First-principles data

Rb6AuBr3Cl2 (C2/m) / r²SCAN+rVV10 / E(VB) − E(VB−1) 0.88 eV
intermetallic Ba2Au4In3Ga (P-4m2) / r²SCAN / density 9.58 g/cc
NaTl2TmF6 (sodium thallium thulium fluoride) (C2/m) / r²SCAN / number of electrons in occupied 2p states per F atom 5.6 / occupied F 2p band center relative to the valence band maximum -2.07 eV
C7H8KNO3 (P21/c) / r²SCAN+rVV10 shifted to the HSE06 gap / direct optical absorption onset E_onset at 1 μm⁻¹ 4.23 eV / calculated absorption edge offset above Eg 0.04 eV / direct optical absorption onset E_onset at 10 μm⁻¹ 4.25 eV / direct absorption coefficient at 589 nm 0.00 per μm / ideal solar conversion efficiency of a 0.5 micron thick PV cell without phonon-assisted absorption 0.0 %
Rb3K2As4 (rubidium potassium arsenide) (C2/m) / r²SCAN+rVV10 / shortest As–As distance 2.41 Å / minimum K–As interatomic distance 3.42 Å / minimum Rb–As interatomic distance 3.52 Å
MgPo (F-43m) / r²SCAN+rVV10 shifted to the HSE06 gap / RI (long-wavelength limit) 2.50 / high-frequency relative permittivity 6.26 / real part of the complex refractive index at 589 nm 2.82 / direct optical absorption onset E_onset at 1 μm⁻¹ 1.91 eV / calculated absorption edge offset above Eg 0.03 eV / direct optical absorption onset E_onset at 10 μm⁻¹ 3.20 eV
intermetallic Mg7In4Sn (P-3m1) / r²SCAN / intraband plasma frequency 6.85 eV / √⟨v_F²⟩ 10.5 ×10⁵ m/s / bulk resistivity × electron mean free path 12.3 ×10⁻¹⁶ Ω m² / smallest intraband plasma frequency 5.06 eV / maximum plasma frequency 7.59 eV / ρλ along the most favorable axis 10.4 ×10⁻¹⁶ Ω m²
intermetallic W3RuIr2 (P4/mmm) / r²SCAN / λ_dip (reflectance) 610 nm / dip reflectance 56 %
SrVSi2O6 (C2/c) / r²SCAN+U / hydrostatic pressure coefficient of the energy gap 3.5 meV/GPa / calculated ∂Eg/∂(ln V) -0.43 eV / calculated direct band gap deformation potential ∂Eg,dir/∂ln V -0.53 eV / normalized volume derivative of the magnetic moment, (V/M)(dM/dV) 0.11 / inverse volume compressibility 123 GPa
intermetallic Y12Ni5Bi (Immm) / r²SCAN / total DOS at the Fermi energy calculated with SOC 0.84 per eV per atom
intermetallic Sr4Bi3 (I-43d) / r²SCAN+rVV10 / λ_dip (reflectance) 410 nm / dip reflectance 33 %
intermetallic ScTiIr (P-62m) / r²SCAN / Fermi-level DOS projected onto Sc 3d orbitals (per eV per Sc atom) 1.08 / Fermi-level DOS projected onto Ti 3d orbitals (per eV per Ti atom) 1.58 / Fermi-level DOS projected onto Ir 5d orbitals (per eV per Ir atom) 0.27
FeNi2Rh9 (P4/mmm) / r²SCAN / μ_Fe 3.37 Bohr magnetons / μ_Ni 1.02 Bohr magnetons
intermetallic SrZn2Al4 (Cmmm) / r²SCAN / 11 component of the elastic stiffness tensor in Voigt notation 81.9 GPa / 12 component of the elastic stiffness tensor in Voigt notation 60.1 GPa / 13 component of the elastic stiffness tensor in Voigt notation 56.0 GPa / 22 component of the elastic stiffness tensor in Voigt notation 104 GPa / 23 component of the elastic stiffness tensor in Voigt notation 44.8 GPa / 33 component of the elastic stiffness tensor in Voigt notation 91.1 GPa
Li9V5Si2O16 (P-1) / r²SCAN+U / E_f -2.56 eV per atom
Li2YPuS4 (lithium yttrium plutonium sulfide) (P2/m) / r²SCAN / E_f -2.01 eV per atom
Sr3Rh3P2 (strontium rhodium phosphide) (Pnma) / r²SCAN / Fermi-level DOS projected onto Sr 4d orbitals (per eV per Sr atom) 0.28 / Fermi-level DOS projected onto Rh 4d orbitals (per eV per Rh atom) 0.34 / Fermi-level DOS projected onto P 3p orbitals (per eV per P atom) 0.22
LaMg2CrN4 (lanthanum magnesium chromium nitride) (Pmn21) / r²SCAN / magnitude of CQ(Mg) 3.98 MHz / highest NQR transition frequency for Mg 1.10 MHz / principal EFG component Vzz at the Cr site 6.47 ×10²¹ V/m² / asymmetry parameter of the electric field gradient at Cr 0.22 / magnitude of CQ(Cr) 23.5 MHz / highest NQR transition frequency for Cr 11.8 MHz
LaNi2GaSb (P4/nmm) / r²SCAN / real dielectric function ε1(633 nm) -0.50 / ε2 at 633 nm 12
Ta10SeS3 (P4mm) / r²SCAN+rVV10 / reflectivity at 450 nm 44 % / reflectivity at 550 nm 52 % / reflectivity at 633 nm 55 % / reflectivity at 650 nm 55 %
Zr3NiIrPdAl3 (P-6) / r²SCAN / Fermi-level density of states 0.35 per eV per atom
intermetallic FrLi2Bi (Pmmn) / r²SCAN shifted to the HSE06 gap + SOC / RI (long-wavelength limit) 2.91 / high-frequency relative permittivity 8.46 / real part of the complex refractive index at 589 nm 3.29 / Δn(λ → ∞) 0.058 / optical anisotropy Δn (589 nm) 0.380 / direct optical absorption onset E_onset at 1 μm⁻¹ 0.55 eV
CaP3 (calcium phosphide) (C2/m) / r²SCAN / principal EFG component Vzz at the Ca site 1.78 ×10²¹ V/m² / asymmetry parameter of the electric field gradient at Ca 0.91 / magnitude of CQ(Ca) 1.75 MHz / highest NQR transition frequency for Ca 0.342 MHz
Ho8Rh5C12 (C2/m) / r²SCAN / ρλ product along the least favorable axis 65.7 ×10⁻¹⁶ Ω m²
intermetallic Y4ScAg3 (Pmmm) / r²SCAN (remark: metallic, and in good metals electrons carry most of the heat) / Pugh's ductility index (B/G) 2.57 / speed of sound (longitudinal) 3.93 km s⁻¹ / shear wave velocity 1.99 km s⁻¹ / average speed of sound 2.23 km s⁻¹ / Debye temperature (ΘD) 228 K / minimum lattice thermal conductivity 0.52 W/(m K)
Y2IrGe2 (yttrium iridium germanide) (C2/m) / r²SCAN / shear modulus 58.5 GPa / Young's modulus 148 GPa / Poisson ratio (ν) 0.27 / density 8.26 g/cc / inverse volume compressibility 105 GPa / universal elastic anisotropy index 0.17
Na3HoTm2S6 (sodium holmium thulium sulfide) (C2/m) / r²SCAN / E_f -2.15 eV per atom
intermetallic Na5GaSn2 (P21/m) / r²SCAN / hull distance 18 meV atom⁻¹ / atomisation energy per atom 2.07 eV per atom / density 2.89 g/cc / ΔEf with SOC -0.232 eV per atom
intermetallic Sr3Au4Zn2Al2 (P-3m1) / r²SCAN / calculated E_gap 0.00 eV
PrPO4 (P21/c) / r²SCAN / me* 1.70 mₑ
Ba3(BO3)2 (Pnnm) / r²SCAN / Pugh's ductility index (B/G) 3.71 / speed of sound (longitudinal) 4.49 km s⁻¹ / shear wave velocity 2.00 km s⁻¹ / average speed of sound 2.26 km s⁻¹ / Debye temperature (ΘD) 261 K / minimum lattice thermal conductivity 0.71 W/(m K)
BiNi2InO6 (bismuth nickel indium oxide) (R3) / r²SCAN+U shifted to the HSE06 gap / RI (long-wavelength limit) 2.32 / high-frequency relative permittivity 5.39 / real part of the complex refractive index at 589 nm 2.56 / Δn(λ → ∞) 0.085 / optical anisotropy Δn (589 nm) 0.081 / direct optical absorption onset E_onset at 1 μm⁻¹ 1.82 eV